Simulation summary

Calculations on an isolated Mg adatom at the A step of stepped Ir(111) (square microfacet) with RPBE (remark: the same calculation in r2SCAN+rVV10 missed its lab check on barriers) yield a hopping activation energy on the upper side of the step, on the terrace of 0.107 eV, a hopping activation energy along the base of the step of 0.411 eV, a step-down diffusion barrier via the hopping mechanism, relative to the upper-edge site of 0.153 eV and an Ehrlich–Schwöbel barrier via hopping (saddle-point energy at the step minus that on the terrace) of 0.145 eV. With DFT-r2SCAN, we obtain for Ru [Fm3̄m, #225] (shear plane (110), shear direction [11̄0], remaining stresses zero) (remark: past the first instability in r2SCAN) a Ru–Ru distance for the most elongated Ru–Ru neighbor pair under 29.8% shear strain of 2.939 Å and a Ru–Ru distance for the most elongated Ru–Ru neighbor pair under 31.5% shear strain of 2.964 Å.